Computed values

Randomly placed interstitial H atoms in MoSi2 [I4/mmm] (3.2 per 100 lattice sites) was studied in r2SCAN on PBEsol geometries, where its DOS at EF equals 0.080 states/(eV atom).

Within r2SCAN on PBEsol geometries, randomly placed interstitial H atoms in Al3Sc [Pm-3m] (5.8 per 100 lattice sites, begun on the site that a DFT search chose) (remark: the interstitials may not be on their most stable site) is found to have a DOS at EF of 0.30 states/(eV atom).

Within LDA on PBEsol geometries, a random distribution of aluminum vacancies in Mo3Al8 [C2/m] (6.1 defects per 100 lattice sites, i.e. 8% of the Al sublattice) is found to have a DOS at EF of 0.32 states/(eV atom).

Within PBEsol + non-self-consistent spin-orbit coupling on rescaled r2SCAN geometries, a freestanding (111) thin film (t = 4 nm) of Ir [Fm-3m] (thickness of 18 atomic planes) (remark: a lower magnetic state may have been missed) is found to have a DOS at EF of 1.00 states/(eV atom).

Silicon atoms randomly occupying molybdenum lattice sites in Mo [Im-3m] (concentration of 6.0 per 100 host sites) was studied in r2SCAN on PBEsol geometries, where its DOS at EF equals 0.52 states/(eV atom).

Within RPBE on rescaled r2SCAN geometries, a free-standing [001] nanowire (d = 0.55 nm) of TiSi2 [Cmcm] (Ti2Si4 per period, 6 atoms in total) is found to have a DOS at EF of 0.592 states/(eV atom).

Within RPBE on rescaled r2SCAN geometries, a freestanding (100) thin film (t = 0.52 nm) of NbAs [I41md] (thickness of 3 atomic planes) is found to have a DOS at EF of 0.754 states/(eV atom).

Within PBEsol on rescaled r2SCAN geometries, a freestanding (100) thin film (t = 1.15 nm) of ZrN [Fm-3m] (thickness of 5 atomic planes) is found to have a DOS at EF of 0.328 states/(eV atom).

A random distribution of tantalum vacancies in Ta2N [P-3m1] (12.1 defects per 100 lattice sites, i.e. 18% of the Ta sublattice) was studied in r2SCAN on PBEsol geometries, where its DOS at EF equals 0.38 states/(eV atom).

Within r2SCAN on PBEsol geometries, anti-site disordering in AlTi [P4/mmm] (S_LRO = 0.90, versus 1 for the ordered crystal and 0 for random site occupancy) is found to have a DOS at EF of 0.77 states/(eV atom) and an E − E_perfect per atom of 0.031 eV/atom.

A free-standing 1.17 nm thick (010) film of NiSi [Pnma] (7 atomic layers) was studied in PBEsol on rescaled r2SCAN geometries, where its DOS at EF equals 0.331 states/(eV atom).

Within r2SCAN on PBEsol geometries, randomly placed Si atoms on W sites in WC [P-6m2] (2.9 per 100 lattice sites, or 6% of the W sites) is found to have a DOS at EF of 0.21 states/(eV atom).

Within RPBE on rescaled r2SCAN geometries, a freestanding (111) thin film (t = 0.74 nm) of AlNi [Pm-3m] (9 atomic planes, Al termination on each side, ordered Cl adsorption on the top surface at 7.1 atoms nm⁻²) is found to have a DOS(EF) normalised by the number of atoms in the conductor of 0.587 states/(eV atom).

amorphous solid IrAl (melted and then quenched) was studied in DFT-PBEsol (remark: a learned potential made the glass), where its DOS at EF equals 0.44 states/(eV atom) and its energy above the Pm-3m crystal equals 0.396 eV/atom.

Randomly distributed O interstitials in Cu [Fm-3m] (concentration of 12.0 per 100 host sites) was studied in DFT-PBEsol, where its DOS at EF equals 0.29 states/(eV atom).

A freestanding (100) thin film (t = 1.91 nm) of TiN [Fm-3m] (thickness of 9 atomic planes) was studied in DFT-r2SCAN, where its DOS at EF equals 0.384 states/(eV atom).